- amorphous ternary oxide containing gallium and zinc in a mole ratio of 1 to 1, random O atom, without defects: r²SCAN with half a core hole (remark: such values missed their lab check; a learned potential made the glass) O K-edge centroid scatter (1σ, 64 sites) 0.24 eV, normalized first moment of the O K-edge XAS (528 to 548 eV, 1 eV broadening, aligned to the measured ZnO peak), averaged across the 27 sites with bonds to 2 Ga and 1 Zn 539.20 eV, normalized first moment of the O K-edge XAS (528 to 548 eV, 1 eV broadening, aligned to the measured ZnO peak), averaged across the 5 sites with bonds to 2 Ga and 2 Zn 539.16 eV, centroid of the O K-edge X-ray absorption spectrum between 528 and 548 eV, broadened by 1 eV, aligned to the experimental peak of ZnO and averaged over the 5 sites where O is coordinated by 3 Ga 539.22 eV, normalized first moment of the O K-edge XAS (528 to 548 eV, 1 eV broadening, aligned to the measured ZnO peak), averaged across the 12 sites with bonds to 1 Ga and 2 Zn 539.01 eV, normalized first moment of the O K-edge XAS (528 to 548 eV, 1 eV broadening, aligned to the measured ZnO peak), averaged across the 12 sites with bonds to 1 Ga and 3 Zn 538.90 eV
- amorphous oxide with a metal composition of In:Ga:Zn = 1:3:6, O atom (of those within 4 Å) whose 1s level changes most at an O vacancy (charge 0): LAK with a full core hole on r²SCAN geometries (remark: such values missed their lab check; a learned potential made the glass; some sites may ionize in a larger cell; some sites include a lasting rearrangement of the glass) O K-edge centroid scatter (1σ, 33 sites) 0.22 eV, normalized first moment of the O K-edge XAS (528 to 548 eV, 1 eV broadening, aligned to the measured ZnO peak), averaged across the 3 sites with bonds to 1 Ga and 2 Zn 538.56 eV, normalized first moment of the O K-edge XAS (528 to 548 eV, 1 eV broadening, aligned to the measured ZnO peak), averaged across the 9 sites with bonds to 1 Ga and 3 Zn 538.70 eV, O K-edge XAS centroid (528–548 eV, 1 eV broadening, calibrated to the measured ZnO peak, averaged over the 5 O sites bonded to 1 In, 1 Ga and 2 Zn) 538.58 eV, normalized first moment of the O K-edge XAS (528 to 548 eV, 1 eV broadening, aligned to the measured ZnO peak), averaged across the 3 sites with bonds to 1 In and 3 Zn 538.40 eV
- amorphous ternary oxide containing indium and gallium in a mole ratio of 2 to 1, O atom (of those within 4 Å) whose 1s level changes most at an O vacancy (charge +2): LAK with a full core hole on r²SCAN geometries (remark: such values missed their lab check; a learned potential made the glass; some sites aren't minima in HSE06; some sites include a lasting rearrangement of the glass) O K-edge centroid scatter (1σ, 35 sites) 0.27 eV, normalized first moment of the O K-edge XAS (528 to 548 eV, 1 eV broadening, aligned to the measured ZnO peak), averaged across the 11 sites with bonds to 2 In and 1 Ga 538.45 eV, normalized first moment of the O K-edge XAS (528 to 548 eV, 1 eV broadening, aligned to the measured ZnO peak), averaged across the 7 sites with bonds to 2 In and 2 Ga 538.67 eV, centroid of the O K-edge X-ray absorption spectrum between 528 and 548 eV, broadened by 1 eV, aligned to the experimental peak of ZnO and averaged over the 5 sites where O is coordinated by 3 In 538.25 eV, normalized first moment of the O K-edge XAS (528 to 548 eV, 1 eV broadening, aligned to the measured ZnO peak), averaged across the 6 sites with bonds to 3 In and 1 Ga 538.29 eV, normalized first moment of the O K-edge XAS (528 to 548 eV, 1 eV broadening, aligned to the measured ZnO peak), averaged across the 4 sites with bonds to 1 In and 2 Ga 538.77 eV